r²SCAN+U run on orthorhombic Cs2LiWF6 (space group Pmmn) finished: field gradient Vzz (Cs) = 2.41 ×10²¹ V/m², field gradient's asymmetry (Cs) = 0.90, quadrupole coupling size (Cs) = 0.200 MHz, highest NQR line (Cs) = 0.039 MHz, field gradient Vzz (Li) = 0.159 ×10²¹ V/m², field gradient's asymmetry (Li) = 0.64
r²SCAN+rVV10 shifted to the HSE06 gap run on CaAgZnCl5 (space group C2/c) finished: onset of direct absorption at 1 per μm = 5.27 eV, theoretical onset above band gap = 0.44 eV, onset of direct absorption at 10 per μm = 6.10 eV, direct absorption at 589 nm = 0.00 per μm, efficiency of an ideal solar cell 0.5 μm thick by direct absorption = 0.0 %
r²SCAN+rVV10 run on Na2NpGeTe4 (space group P2/m) finished: mean Bader charge (Na) = 0.85 e, mean Bader charge (Np) = 1.69 e, mean Bader charge (Ge) = 0.54 e, mean Bader charge (Te) = -0.98 e
r2SCAN meta-GGA run on monoclinic La3Sc2S7 (space group C2/m) finished: mean Bader charge (La) = 1.87 e, mean Bader charge (Sc) = 1.83 e, mean Bader charge (S) = -1.32 e